First-principles data

HSE06 gives a manganese substitutional (MnSi) in c-Si (lowest-energy configuration for each charge state) (remark: it may have changed its form) a Fermi level above EV at which the stable charge state changes between 0 and -1, for the lowest-energy defect orientation at -1% strain under uniaxial stress along [110] of 0.532 eV and a Fermi level above EV at which the stable charge state changes between 0 and -1, for the lowest-energy defect orientation at +1% strain under uniaxial stress along [110] of 0.609 eV.
HSE06 gives a germanium–silicon divacancy (VGe–VSi) in zinc-blende Si0.5Ge0.5 (atomically ordered alloy, global-minimum geometry for each charge state q) (remark: the spin is unsure; it may have changed its form; not checked against measurements) a Fermi level above EV at which the stable charge state changes between -2 and -3, for the lowest-energy defect orientation at -1% strain under uniaxial stress along [110] of 0.834 eV.
HSE06 predicts that a manganese substitutional (MnGe) in diamond-cubic Ge (lowest-energy configuration for each charge state) (remark: it may have changed its form) has a Fermi level above EV at which the stable charge state changes between -1 and -2, for the lowest-energy defect orientation at -1% strain under uniaxial stress along [110] of 0.359 eV.